DFT results

Q: What does PBEsol give for a (001) slab of orthorhombic Al6Au2Pd (Immm) (6.3 Å film)?
A: The work function is 4.58 eV.

Q: What does HISS give for a (100) film of ScNiC2 (about 8 Å thick, with Co for the outermost Ni)?
A: The calculated band gap is 0.00 eV.

Q: What does r2SCAN+D3(BJ)-ATM+SOC give for the (110) surface of K3BAs2 (C2/c) (6.3 Å film)?
A: The calculated band gap is 1.60 eV.

Q: What does r2SCAN give for tetragonal HfNi2Ge2 (I4/mmm)?
A: The unit cell dimension a is 3.813 Å and the cell parameter along the c axis is 9.933 Å.

Task: estimate the rev-vdW-DF2 result for a (001) surface slab of CuBaSe2 (about 9 Å thick (on the ordered crystal's own axes), with S for the outermost Se).
Answer: work function 4.64 eV

Task: estimate the HSE06 result for an ultrathin sheet of orthorhombic SnLiBr3 (Cmc2_1) (1 layer).
Answer: E_vac − E_CBM 3.37 eV

Task: estimate the r2SCAN result for Ga incorporated on the Ge sublattice in monoclinic Sr2GeO4 (P2_1/c) (1 in 4).
Answer: M_tot per cell 1 μB and highest spin moment of any atom 0.579 μB

Q: What does PBEsol give for cubic BiCu3S4 (P-43m)?
A: The cell volume per atom is 19.8 Å^3/atom.